1. Na2OsCl6 (space group R-3), -1.5% biaxial strain in the (0001) plane: revTPSS magnetic moment 0.0 Bohr magnetons per atom
2. NbMoRuCo (space group #216): AM05 magnetic moment 0.2 Bohr magnetons per atom
3. Mn2Ru3Zn (space group #164): r2SCAN (remark: doubtful) magnetic moment 0.9 Bohr magnetons per atom
4. FeCo3Ni4 (space group #71), +1.6% (100) biaxial strain: PBEsol magnetic moment 1.3 Bohr magnetons per atom
5. Ti2CoPt2CuAl2 (space group P-4m2): r2SCAN (remark: not the ground state) magnetic moment 0.3 Bohr magnetons per atom
6. Mn4Co8ZnIn3 (space group #221): r2SCAN magnetic moment 1.4 Bohr magnetons per atom
7. Fe4IrMnSi2 (space group #115): r2SCAN magnetic moment 1.5 Bohr magnetons per atom
8. MnRu4Pb3 (space group #139), under biaxial strain of +1.6% in the (001) plane, other dimensions fixed: r2SCAN magnetic moment 0.0 Bohr magnetons per atom
9. MnFe3 (space group #51), under uniaxial strain of +4.5% in the [100] direction, other dimensions fixed: r2SCAN magnetic moment 2.8 Bohr magnetons per atom
10. PtNi4 (space group #87), +2.4% (001) biaxial strain: LDA magnetic moment 0.6 Bohr magnetons per atom
11. Pd2NiGa (space group P4/mmm): r²SCAN+SOC magnetic moment 0.2 Bohr magnetons per atom
12. VAl2 (space group I4/mmm): r²SCAN+D3(BJ) (remark: not the ground state) magnetic moment 0.3 Bohr magnetons per atom
13. SrCuCrS3 (space group #11), AFM ↑↓↑↓: vdW-DF2 magnetic moment 0.0 Bohr magnetons per atom
14. MnS (space group #119): SCAN magnetic moment 0.0 Bohr magnetons per atom
15. TiVSn2S8 (space group #10), +1% (001) biaxial strain: r²SCAN+D3(BJ) magnetic moment 0.1 Bohr magnetons per atom
16. Ba2MnP2O8 (space group #12), -1.6% (001) biaxial strain: HSE06 magnetic moment 0.4 Bohr magnetons per atom
17. RbVOI4 (space group C2/m): rev-vdW-DF2 magnetic moment 0.1 Bohr magnetons per atom
18. CoIrF6 (space group #148): PBEsol magnetic moment 0.5 Bohr magnetons per atom
19. OsCl4 (space group Cmmm), +1% biaxial strain in the (001) plane: r²SCAN+D3(BJ) magnetic moment 0.0 Bohr magnetons per atom
20. Co4Pd4Pt5 (space group #87): vdW-DF-cx+SOC magnetic moment 0.8 Bohr magnetons per atom
21. CrCo4Ga3 (space group #123), under an applied pressure of 16 GPa: TASK magnetic moment 0.5 Bohr magnetons per atom [experiment: CoCr0.25Ga0.75 (alloy) at ambient pressure: saturation moment per atom 0.35 μB (0 K, quenched, bulk magnetic measurements)]
22. ReTe2Cl12 (space group #2), under uniaxial strain of +2.4% in the [001] direction, other dimensions fixed: B1WC magnetic moment 0.2 Bohr magnetons per atom
23. MnCr3Pt12 (space group Im-3m): PBEsol magnetic moment 0.8 Bohr magnetons per atom
24. SbCr2AlO6 (space group #146): TASK magnetic moment 0.6 Bohr magnetons per atom